Calculations on the (100) surface of PdNi3 [Pmmn] (8.3 Å film) with GGA-PBEsol yield an electron work function of 5.21 eV.
Calculations on a sheet of ordered HfSe₁.₂₅S₀.₇₅ with HSE06 (remark: doubtful: it includes the strain energy of another functional's geometry) yield a mixing energy relative to isostructural HfS₂ and HfSe₂ sheets of 1.891 meV atom⁻¹.